First-principles data

Within RPBE on rescaled r2SCAN geometries, a free-standing 1.17 nm thick (112) film of Al3Hf (space group I4/mmm) (D022 structure, 5 atomic layers, 300 K, current along [1-10]) (remark: not checked against measurements) is found to have a ballistic-limit G/W of 5.34 G₀/nm, a Sharvin conductance per unit cross section GSh/A of 0.347 ×10¹⁵ S/m², an area-normalized ballistic conductance relative to bulk of 0.765 and a (σ/τ)/(σ/τ)_bulk at equal constant τ of 0.444.
A free-standing 1.1 nm thick (100) film of copper dialuminide (CuAl₂) (space group I4/mcm) (11 atomic layers, both faces Al-terminated and cut 1.09 Å above the next Al layer, with 3.5 O atoms/nm² adsorbed in an ordered layer on the top face, 300 K, current along [010]) was studied in PBEsol on rescaled r2SCAN geometries (remark: not checked against measurements; partly reconstructed from the ideal cut), where its ballistic-limit G/W equals 7.03 G₀/nm, its Sharvin conductance per unit cross section GSh/A equals 0.494 ×10¹⁵ S/m², its area-normalized ballistic conductance relative to bulk equals 0.518, its (σ/τ)/(σ/τ)_bulk at equal constant τ equals 0.352 and its G_bal/G_bal,clean along the same crystal direction equals 0.553.
A free-standing 0.68 nm thick (111) film of platinum (Pt) (space group Fm3̄m) (3 atomic layers, with 7.5 O atoms/nm² adsorbed in an ordered layer on the top face, 300 K, current along [10-1]) was studied in PBEsol + non-self-consistent spin-orbit coupling (remark: not checked against measurements), where its ballistic-limit G/W (chemical potential shift Δμ = -0.2 eV) equals 8.57 G₀/nm, its ballistic-limit G/W (chemical potential shift Δμ = -0.1 eV) equals 7.95 G₀/nm, its ballistic-limit G/W (chemical potential shift Δμ = +0.1 eV) equals 8.88 G₀/nm and its ballistic-limit G/W (chemical potential shift Δμ = +0.2 eV) equals 8.24 G₀/nm.
Within r²SCAN, a free-standing 0.64 nm thick (110) film of hafnium(III) nitride (HfN) (space group Fm3̄m) (4 atomic layers, 300 K, current along [001]) (remark: not checked against measurements; magnetic here, unlike the bulk, perhaps spuriously; functionals differ widely on its moments) is found to have a ballistic-limit G/W (chemical potential shift Δμ = -0.2 eV) of 5.29 G₀/nm, a ballistic-limit G/W (chemical potential shift Δμ = -0.1 eV) of 5.50 G₀/nm, a ballistic-limit G/W (chemical potential shift Δμ = +0.1 eV) of 6.44 G₀/nm and a ballistic-limit G/W (chemical potential shift Δμ = +0.2 eV) of 6.89 G₀/nm.